DFT results

formula	case	method	remark	result
a-HfO₂ (6.7 OH/nm²)	reaction O-H* + Hf(OiPr)4 → O-Hf(OiPr)3* + iPrOH (Hf(OiPr)4 = tetraisopropoxohafnium) at a full inhibitor layer of bis(dimethylamino)dimethylsilane (bound by SiMe2(NMe2)2 + H* → SiC4H12N* + C2H7N; 1.7 per nm²), lateral cell area: 1.19 nm²	HSE06-D3(BJ)//r2SCAN+rVV10	not checked against measurements; a surface atom is drawn up, over an unknown barrier; one patch of a glass that a learned potential made; the top may be a constrained point on the way into the layer	transition-state energy (relative to the separated reactants) 0.25 eV; shift of the transition-state energy by the inhibitor (inhibited less uninhibited surface, each at its best site) 2.95 eV
bare (110) face of tungsten	reaction HfCp(NMe2)3 → Hf(C5H5)(NMe2)2* + NMe2* (HfCp(NMe2)3 = (cyclopentadienyl)tris(dimethylamido)hafnium) at a full inhibitor layer of aniline (bound by aniline → C6H6N* + ½ H2; 2.7 per nm²), lateral cell area: 1.48 nm²	r2SCAN+rVV10	not checked against measurements; a structure isn't fully relaxed; from a constrained structure, not a true saddle	transition-state energy (relative to the separated reactants) 3.18 eV; activation barrier (from the adsorbed state) 4.15 eV; shift of the transition-state energy by the inhibitor (inhibited less uninhibited surface, each at its best site) 6.15 eV
bare TiN(100)	reaction [C6H6N]* + Ru(cymene)(chd) → [C6H6N]Ru(cymene)* + chd (Ru(cymene)(chd) = (1,3-cyclohexadiene)(p-cymene)ruthenium) at a full inhibitor layer of aniline (bound by aniline → C6H6N* + ½ H2; 4.5 per nm²), less one molecule per cell,, 1.78 nm² cell	optB88-vdW//r2SCAN+rVV10	not checked against measurements; a spectator ligand has slipped on or left its metal; an unconfirmed saddle	transition-state energy (relative to the separated reactants) 1.48 eV